Compound	Case	Method	Remark	E_seg at the most stable site (reference: most stable site in bulk Cu, negative = bound) [eV]
Co at the Σ5 (310)[001] symmetric tilt grain boundary in fcc Cu	1.24 solute atoms per nm²	PBEsol	the same calculation in r2SCAN missed its lab check; the functionals disagree on the sign	0.17